[r2SCAN+rVV10] hydroxylated (0001) surface of hexagonal La2O3 with 10.0 OH groups per nm², reaction MoF6 → MoF5* + F*, A = 1.20 nm² per cell (remark: this method missed its lab check on barriers; includes a surface proton's move; other bonds change too; the slab has a lower form; the surface has many forms, and lower ones may exist): ΔE‡ (from the adsorbed state) = 0.83 eV